compound; system; method; remark; result
low-density a-InGaZnO4 (ρ = 5.53 g/cm³); "O atom (neighbours In at 2.05 Å (which has 4 O), In at 2.21 Å (5 O), In at 2.22 Å (5 O); 3.24 Å from the defect) at an O vacancy (charge +1; the missing O was bonded to 1 In, 1 Ga and 1 Zn; nearest metals Ga at 1.9 Å, In at 2.1 Å, Zn at 2.7 Å, Zn at 2.8 Å and Zn at 3.4 Å)"; LAK on r2SCAN geometries; "not checked against measurements; a learned potential made the glass; it may ionize in a larger cell; this form is never the stable one in HSE06"; "isotropic component of the ¹⁷O hyperfine tensor -38.9 MHz; smallest-magnitude principal value of the ¹⁷O hyperfine tensor -28.2 MHz; ¹⁷O HFC tensor principal value of intermediate magnitude -29.0 MHz; ¹⁷O hyperfine coupling Azz (largest-magnitude principal value) -59.5 MHz"
α-cristobalite SiO2(101) surface with 4.9 single silanol groups per nm²; "surface O atom (bonded to H and Si, and to In of the adsorbate; level with the adsorbate-free surface's top heavy atom) beside the adsorbed product of the step O-InMe2* + O3 → O-InMe(OOOMe)* (earlier: InMe3 binds at O-H and loses Me as CH4), coverage 0.61 per nm²"; r2SCAN ΔSCF on r2SCAN+rVV10 geometries; "its lab check passed, but had no case like this; the product may have lower forms"; "O 1s core-level binding energy (CLBE, from the surface's pre-adsorption vacuum level, aligned to one measured peak) 539.41 eV; ΔEB(O 1s) relative to the substrate line 1.44 eV; O 1s BE shift from the substrate line (initial-state part only) 1.21 eV; O 1s XPS shift due to final-state effects, measured from the substrate's own peak 0.23 eV"
pristine Ru(0001); "reaction HfI4 → HfI4* (between the inhibitors) at a full inhibitor layer of bis(dimethylamino)dimethylsilane (bound by SiMe2(NMe2)2 → SiC6H17N2* + ½ H2; 1.9 per nm²), 1.57 nm² cell, gas at 10 Pa"; transition-state theory on optB88-vdW//r2SCAN+rVV10; "not checked against measurements; from a constrained structure, not a true saddle; the inhibitors move aside, over an unknown barrier; the top may be a constrained point on the way into the layer; with estimated vibrations"; "Arrhenius activation energy of the surface reaction starting from the adsorbed state at 250 °C 0.98 eV; log10(k/s⁻¹) from the adsorbed state at 250 °C 3.3; log kb (base 10, backward reaction, s⁻¹) at 250 °C -10.7; log10 of the reactive sticking coefficient at 250 °C -9.5"
amorphous HfO2 with 6.7 OH/nm²; "reaction Hf(NMe2)4 → HfC8H24N4(H)* (in which the surface's O-H bond parts, with what it took from the surface in brackets; Hf(NMe2)4 = tetrakis(dimethylamido)hafnium) at a full inhibitor layer of butylamine (bound by BuNH2 + OH* → C4H10N* + H2O; 4.2 per nm²), less one molecule per cell,, 1.19 nm² cell"; rev-vdW-DF2//r2SCAN+rVV10; "not checked against measurements; one patch of a glass that a learned potential made"; reaction energy from the separated reactants to the adsorbed products -0.64 eV